Computed values

We ran r2SCAN meta-GGA on tetragonal Zr4NbFe5 in P4/mmm and found that its modulus of rigidity (G) is 55.1 GPa, its elastic modulus is 146 GPa, its transverse contraction ratio is 0.33, its crystal density is 7.74 g cm⁻³, its inverse volume compressibility is 141 GPa and its universal elastic anisotropy (AU) is 1.0.
When triclinic NaPTeO5 in P-1 is calculated with r2SCAN meta-GGA, the modulus of rigidity (G) is 26.0 GPa, the elastic modulus is 64.1 GPa, the transverse contraction ratio is 0.23, the crystal density is 4.09 g cm⁻³, the inverse volume compressibility is 29.5 GPa and the universal elastic anisotropy (AU) is 5.7.